MgCdTe2 [Pmc21], (110) surface, 4.0 Å film | BLYP+D3(BJ) | IP: 5.24 eV